Calculated properties

KInC2O6 in R-3, +1.6% (0001) biaxial strain; GW (G0W0@HSE06); theoretical E_g: 7.02 eV
Rh3Sn in I4/mmm; vdW-DF3-opt2; theoretical E_g: 0.00 eV
CdSiP2 in I-42d; mBJ; theoretical E_g: 2.09 eV [observed: band gap 2.2 eV]
Zn4SSeTe2 in Pmm2; DFT-PBEsol; theoretical E_g: 0.00 eV
ClI in P2_1/c; mTASK; theoretical E_g: 1.86 eV
InAl3As3P in Pm; r²SCAN+SOC; theoretical E_g: 1.42 eV
TaNb2Ru3Ni3Cu3 in P-1; rev-vdW-DF2; theoretical E_g: 0.00 eV
CsRb5C2O6F2 in Pm; hybrid DFT (HSE06); theoretical E_g: 4.90 eV